First-principles data

Within r²SCAN+rVV10 shifted to the HSE06 gap, InCmSe$_2$ (R-3m, no. 166) is found to have a long-wavelength refractive index of 2.99, a high-frequency dielectric constant ε$_∞$ of 8.95, a refractive index n (λ = 589 nm) of 3.55, a long-wavelength birefringence of 0.082, a refractive-index anisotropy at 589 nm of 0.168 and a threshold energy for direct absorption of 1 per micrometer of 2.02 eV.
Within r²SCAN, intermetallic BaPd$_2$Ga$_3$ (Cmcm, no. 63) is found to have a shortest Pd–Ga bond length of 2.54 Å, a shortest Ga–Ga distance of 2.62 Å and a shortest Ba–Ga bond length of 3.40 Å.
YMg5 (P6/mmm) was studied in r²SCAN, where its optical absorption per unit volume of a small spherical particle in water between 400 and 700 nm equals 14 μm²/μm³ and its optical absorption per unit volume of a small spherical particle in water between 700 and 1350 nm equals 4.8 μm²/μm³.
Within r²SCAN+U, Y2MgCoO6 (R-3) is found to have a shortest Co–O bond length of 1.86 Å, a shortest Mg–O bond length of 2.02 Å and a shortest Y–O bond length of 2.23 Å.
Within r²SCAN+U, Li2FeSnO4 (C2/c) is found to have a net magnetic moment μ of 0.00 μ_B/atom.
monoclinic Na1 O8 P2 Pu1 (C2/m) was studied in r²SCAN, where its absolute value of the spin moment μ$_S$ at the Pu site (SOC included) equals 2.64 μB and its total spin magnetic moment with spin-orbit coupling equals 2.85 μB per formula unit.
Within r²SCAN+rVV10, TlMg$_2$In$_2$Cl$_7$ (thallium magnesium indium chloride) (C2/m, no. 12) is found to have a Cl 3p orbital occupancy per atom of 5.6 and a mean energy of the filled chlorine 3p states measured from the valence band edge of -2.55 eV.
intermetallic Sc$_4$Cu$_3$Ga$_{16}$ (P4/mmm, no. 123) was studied in r²SCAN, where its imaginary part of the interband dielectric function at 0.5 eV equals 108, its imaginary part of the interband dielectric function at 0.75 eV equals 67, its imaginary part of the interband dielectric function at 1 eV equals 53, its imaginary part of the interband dielectric function at 1.25 eV equals 43, its imaginary part of the interband dielectric function at 1.5 eV equals 37 and its imaginary part of the interband dielectric function at 2 eV equals 33.